Calculated properties

compound & space group & case & functional & remark & result \\
\hline
monoclinic ZrO2 & P21/c & Nb on Zr's site next to Si on Zr's site, charge 0, spin 1/2, about C1 symmetry, nucleus: Zr with 7 O at 2.03 to 2.31 Å, 3.94 Å from the atom with the most spin & DD-PBE0 on HSE06 geometries & not checked against measurements & ⁹¹Zr quadrupole coupling constant C$_Q$ 31.0 MHz \\
m-HfO$_2$ & - & pair made of a substitutional Sn impurity at the Hf site and a substitutional Nb impurity at the Hf site, charge -2, spin 1/2, about C1 symmetry, nucleus: O with 1 Nb at 2.04 Å and 2 Hf at 2.07 to 2.13 Å, 2.04 Å from the atom with the most spin & DFT-HSE06 & - & ¹⁷O Fermi contact term 3.33 MHz; A$_{dip}$(¹⁷O) (A∥ = A$_{iso}$ + 2A_dip) -4.05 MHz; ¹⁷O nuclear quadrupole coupling e²Qq/h 1.81 MHz; asymmetry parameter of the electric-field-gradient (EFG) tensor 0.87; integrated spin magnetization in the atom's Voronoi volume 0.036 electrons; spin-up minus spin-down p occupation in the atom's PAW sphere 0.007 electrons \\